Computed values

[HSE06 on r²SCAN geometries] low-density a-InGaZnO4 model with ρ = 5.53 g·cm⁻³, O atom (neighbours Ga at 1.85 Å (which has 4 O), Ga at 1.89 Å (3 O), Zn at 2.01 Å (4 O); 2.94 Å from the defect) at an O vacancy (charge +1; the missing O was bonded to 1 In and 2 Ga; nearest metals Ga at 1.7 Å, In at 1.8 Å, Ga at 2.5 Å, Zn at 3.4 Å and In at 3.4 Å) (remark: not checked against measurements; a learned potential made the glass; this form is never the stable one in HSE06): isotropic ¹⁷O hyperfine coupling = -89.0 MHz, principal ¹⁷O hyperfine value (smallest in size) = -76.0 MHz, principal ¹⁷O hyperfine value (middle in size) = -77.0 MHz, principal ¹⁷O hyperfine value (largest in size) = -113 MHz
[LAK on r²SCAN geometries] amorphous Ga-Zn oxide (Ga:Zn = 1:1), O atom (neighbours Ga at 1.86 Å (which has 3 O), Zn at 1.90 Å (4 O), Zn at 1.94 Å (5 O); 2.87 Å from the defect) at an O vacancy (charge +1; the missing O was bonded to 2 Ga and 1 Zn; nearest metals Ga at 1.6 Å, Zn at 2.6 Å, Ga at 2.7 Å, Ga at 3.1 Å and Zn at 3.2 Å) (remark: not checked against measurements; a learned potential made the glass; this form is never the stable one in HSE06): isotropic ¹⁷O hyperfine coupling = -65.3 MHz, principal ¹⁷O hyperfine value (smallest in size) = -53.6 MHz, principal ¹⁷O hyperfine value (middle in size) = -54.0 MHz, principal ¹⁷O hyperfine value (largest in size) = -88.2 MHz